- Ta7Li6 (space group R-3m): GGA-PBEsol density of states within about 0.4 eV of the Fermi level 0.786 states/eV per atom
- Co2 Ni3 Pt2 (space group R3m): EAM (force field) shear modulus (Hill average) 59.23 GPa, Young's modulus (Hill average) 160.7 GPa, elastic constant C11 280.4 GPa, elastic constant C12 148.6 GPa, elastic constant C13 129.7 GPa, elastic constant C33 298.0 GPa
- Cs4 S3 Se2 Te1 (space group Cc), P1 chemical order, 38% hetero-pairs: r²SCAN (remark: doubtful: a label or description may not fit the structure that was computed) computed band gap 1.14 eV
- C7H5P (space group Pc), +0.5% uniaxial strain along [010]: rVV10 energy relative to the unstrained cell 0.009 meV/atom, uniaxial stress, positive in tension 0.033 GPa
- Ge2 Mn1 Pt1 Sr1 (space group I4̄m2): MACE-MPA-0 (machine-learned potential) volume 19.9 Å³ per atom
- As1 B2 Sb1 (space group Cm), +3% [100] uniaxial strain: HSE electron effective mass 0.29 electron masses
- cobalt digermanide (space group P4₂/mnm), biaxially strained by +2% in the (001) plane: HSEsol+SOC computed band gap 0.00 eV; vs measured: unstrained CoGe2 (phase not stated): band gap = 0 eV (metallic, no gap)
- ordered In₀.₆₂₅Ga₀.₃₇₅S (space group Pm): GGA-PBEsol computed smallest direct gap 1.437 eV